Crystal & Symmetry & Theory & Energy of mixing from NbP and NbAs in the I41md structure [meV/atom] \\
\hline
Nb4AsP3 & P1 & DFT (PBE) & 11.59 \\
ordered NbAs$_{0.75}$P$_{0.25}$ & C2 & DFT (PBEsol) & 10.57 \\